Zn2Ti3O8 (P63mc, hexagonal) by DFT-r2SCAN -> calculated bandgap energy 2.7 eV
Sc2ZrNbN5 (P-1), no spin by DFT-r2SCAN -> calculated bandgap energy 1.3 eV
LaScHfO5 (P212121, orthorhombic) by DFT-r2SCAN -> calculated bandgap energy 4.7 eV
CsGa3Te8Cl12 (Pm, monoclinic) by DFT-HSE06 -> calculated bandgap energy 1.2 eV